Simulation summary

DFT (r2SCAN) gives CaYb(CN2)Cl2 in Cm, monoclinic a N 2p electron count per atom (filled states) of 4.0, an occupied N 2p band center relative to the valence band maximum of -6.58 eV, a Cl 3p electron count per atom (filled states) of 5.6 and an occupied Cl 3p band center relative to the valence band maximum of -6.27 eV. r2SCAN+U+rVV10 gives Tl3Mn2PdCl9 in P-3m1, trigonal a CBM effective mass of 0.81 m_e. hybrid DFT (HSE06) gives Au4Si in I-42m a theoretical bandgap of 0.0 eV. hybrid DFT (HSE06) gives AgSc(SO4)2 in C2/m a theoretical bandgap of 5.2 eV. DFT (r2SCAN) gives MgTi2In3 in P4/mmm, tetragonal a bulk resistivity times mean free path along the axis where the product is largest of 41.9 ×10⁻¹⁶ Ω m². DFT (r2SCAN) gives half-Heusler LuPtSb in F-43m, cubic a CBM effective mass of 0.04 m_e. DFT (r2SCAN) predicts that LaPtZn in P-6m2, hexagonal has a theoretical energy gap including spin-orbit interaction of 0.00 eV. DFT (r2SCAN) predicts that MnB4 in Immm, orthorhombic has an average Bader volume of Mn of 7.8 Å³ and an average Bader volume of B of 7.1 Å³. r2SCAN+rVV10 gives CsK2AcI6 in R3, rhombohedral an occupied Ac 5f band center relative to the valence band maximum of -1.29 eV, an I 5p electron count per atom (filled states) of 5.5 and an occupied I 5p band center relative to the valence band maximum of -0.67 eV. DFT (r2SCAN) gives Pd3Te2 in Ibam, orthorhombic an interband ε_2 at 3 eV of 9.3 and an interband ε_2 at 5 eV of 5.9. DFT (r2SCAN) gives Ca2Pt4Ge3As in P-4m2, tetragonal a Bader partial charge averaged over Ca sites of 1.47 e, a Bader partial charge averaged over Pt sites of -1.00 e, a Bader partial charge averaged over Ge sites of 0.37 e and a Bader partial charge averaged over As sites of -0.04 e. DFT (r2SCAN) gives PuBe13 in Fm-3c, cubic a mean atomic volume of 10 Å^3/atom. DFT (r2SCAN) gives Dy3Si3O10F in P21/c, monoclinic an electron m* at 19° relative to the a axis of 0.57 m_e and a m_e* perpendicular to that axis of 0.51 m_e. DFT (r2SCAN) gives PaFe3B in Pm-3m a Pa 6d contribution to N(E_F) in states per eV per Pa atom of 0.065, a Pa 5f contribution to N(E_F) in states per eV per Pa atom of 0.12, a Fe 3d contribution to N(E_F) in states per eV per Fe atom of 0.35 and a B 2p contribution to N(E_F) in states per eV per B atom of 0.044. DFT (r2SCAN) predicts that CaPdAl11 in C2/m, monoclinic has an ε′(633 nm) of -26 and an optical dielectric constant (imaginary part, 633 nm) of 30. DFT (r2SCAN) gives La2Rh4AlSi3 in P-4m2, tetragonal a modulus of elasticity in shear of 46.0 GPa, a Young's modulus of elasticity of 125 GPa, a Poisson's ratio of 0.36, a calculated density of 7.49 g/cm³, a bulk modulus (K) of 145 GPa and an A^U of 0.31.